SevenNet-l3i5 (machine-learned potential) predicts that monoclinic Ba3Sr3Pb2SbGe3 (C2, monoclinic) (under biaxial strain of -1% in the (010) plane) has an E(ε) − E(0) of 1.049 meV atom⁻¹ and an average in-plane normal stress (+ tensile, − compressive) of -0.479 GPa. SevenNet-0 (machine-learned potential) gives TaWIr6 (P-6m2) (+2% biaxial strain in the (0001) plane, other dimensions held) an E(ε) − E(0) of 26.15 meV atom⁻¹ and an average in-plane normal stress (+ tensile, − compressive) of 13.31 GPa.